Crystal; Symmetry; Case; Theory; Calculated band gap Eg [eV]; experiment
ordered Cd0.25Hg0.75S; P-43m, No. 215; under biaxial strain of +3% in the (110) plane, other dimensions fixed; r2SCANh; 0.55; -
C2H6Zn; P21/c, No. 14; -; mTASK; 6.88; -
LuCuSSe; C2/m; -; DFT-PBEsol; 1.07; -
NaSc2SbO6; R3; -; DFT-HSE06; 5.31; -
fcc argon; Fm-3m, No. 225; -; r2SCAN+D3(BJ); 9.58; band gap = 14.2 eV (fcc)
2H-gallium(II) sulfide; -; +2.25% [11-20]/[1-100] shear strain; HSE06+D3; 2.45; unstrained GaS (hexagonal, P63/mmc): band gap = 2.59 eV (indirect)
cesium hexabromotantalate(V); C2/m, No. 12; using the CsTaCl6 cell parameters; mBEEF; 2.05; -
Sc2Rh4Cu2B; I4/mmm; -; DFT-PBEsol; 0.00; -
GaB4As3PSb; P1, No. 1; +2% (100) biaxial strain; LAK; 1.36; -
C18H8N4O2; C2/m, No. 12; at p = 1 GPa; HSE06+D3(BJ); 2.70; -
Fe5Al6 intermetallic; Immm, No. 71; -0.5% (010) biaxial strain; DFT-PBEsol; 0.00; -
SnO2; Pbca; -; DD-PBE0; 3.48; SnO2 (tetragonal): band gap = 3.6 eV (bulk value)
Sr3HfSnO7 (strontium hafnium tin oxide); I4mm, No. 107; -; GW (G₀W₀@r2SCAN); 4.97; -
MgHfPtZn; P42/mmc; +2.4% biaxial strain in the (001) plane; DFT-HSE06; 0.00; -
TaTi3Si4C8; R3m, No. 160; at p = 4 GPa; DFT-PBEsol; 0.00; -
Li4OBr2; I4/mmm, No. 139; +2% (110) biaxial strain; r2SCAN-L; 4.97; -